GLLB-SC gives ZnSr2N2 [#139] (on the lattice of Ca2ZnN2) a hole mass (harmonic mean over directions) of 0.629 m_e.
PET-OMat-S (machine-learned potential) gives WVHfC2 [#160] a shear modulus (Hill average) of 129.5 GPa, a Young's modulus (Hill average) of 327.4 GPa, an elastic constant C11 of 416.1 GPa, an elastic constant C12 of 107.9 GPa, an elastic constant C13 of 152.6 GPa and an elastic constant C33 of 424.7 GPa.
PET-OMAD-S (machine-learned potential) gives LiNa7S4 [#215] a shear modulus (Hill average) of 15.73 GPa, a Young's modulus (Hill average) of 40.27 GPa, a highest zone-centre vibration of the computed cell of 277.0 cm⁻¹, an energy of mixing from Li2S and Na2S in the Fm-3m structure of 23.02 meV/atom, a Poisson's ratio (Hill average) of 0.280 and a longitudinal speed of sound in a polycrystal of 5.266 km/s.
GGA-PBEsol predicts that InScN2 [#156] (-1% biaxial strain in the (0001) plane) has a transverse speed of sound in a polycrystal of 2.978 km/s and an elastic Debye temperature of 407.6 K.
SevenNet-0 (machine-learned potential) predicts that tetragonal LaC2 [#139] (+2% biaxial strain in the (001) plane) has an energy relative to the unstrained cell of 8.091 meV/atom and a mean in-plane stress, positive in tension of 3.611 GPa.
GGA-PBEsol predicts that ZnO [#216] (+0.75% biaxial strain in the (001) plane) has a bulk modulus of 145 GPa. As measured, unstrained ZnO (4-coordinated) has a bulk modulus of 142.6 GPa.
GGA-PBEsol predicts that MoZrTiN3 [I4mm] (on the lattice of HfZrTiN3) has a mean distance to the nearest neighbour of 2.128 Å and a mean distance from the Mo site to its 6 nearest neighbours of 2.230 Å.
PET-MAD-S 1.6 (machine-learned potential) gives Pd3Mg [#139] a formation energy of -0.5 eV/atom.